Computed values

| compound | space group | theory | result |
|---|---|---|---|
| triclinic K<sub>2</sub>InTiBr<sub>6</sub> | #2 | r2SCAN+U+rVV10 | electron m* at 8° relative to [01−1] 4.8 m0; electron m* at 9° relative to [011] 12 m0; electron mass in a direction 8° away from the perpendicular to the b–c plane 47 m0 |
| TiPd4Pt | C2/m | r²SCAN | absorptive part of the interband relative permittivity at 3 eV 18; absorptive part of the interband relative permittivity at 5 eV 5.6 |
| Ca2Mg | P4/mmm | r²SCAN | average net Bader charge per Ca atom 0.81 e; average net Bader charge per Mg atom -1.63 e |
| orthorhombic LiAu<sub>5</sub> | #65 | r²SCAN | free-carrier plasma frequency 6.83 eV; root mean square (RMS) electron velocity on the Fermi surface 10.9 ×10⁵ m/s; ρ<sub>0λ</sub> product 12.4 ×10⁻¹⁶ Ω m²; minimum unscreened plasma frequency 6.58 eV; maximum Drude plasma frequency 7.05 eV; resistivity–mean free path product along the best axis 11.8 ×10⁻¹⁶ Ω m² |